Computed values

MgSc3Ru2 in P4/mmm by DFT-PBEsol => phonon-limited in-plane resistivity ρ$_{ab}$ at 300 K 13.48 μΩ cm, phonon-limited resistivity along the c axis at 300 K 10.86 μΩ cm, electron-phonon coupling parameter 0.238, electron mean free path at 300 K 10.43 nm
ZrZnCu$_4$ in F-43m by AM05 => cell volume per atom 13.4 A^3/atom
Cs$_2$SiCl$_4$Br$_2$ in I4/mmm by MS-PBEl => cell volume per atom 36.3 A^3/atom
Fr$_2$CuAgSO$_3$ in Cm by HISS => cell volume per atom 27.8 A^3/atom
Mo3TeS8 in R-3m by HISS => largest on-site spin moment 1.210 μB
NaAgAl$_2$S$_4$ in I-4 by DFT-PBEsol => frequency of the lowest Γ-point optical mode (negative values denote imaginary frequencies) 56.12 cm^-1
SrSF$_6$ in C2/m by DFT-PBEsol => heat of formation -2.36 eV per atom
YAgIn$_5$ in P4/mmm by PBEsol+SOC => average DOS within approximately ±0.2 eV of the Fermi level 0.451 states/eV per atom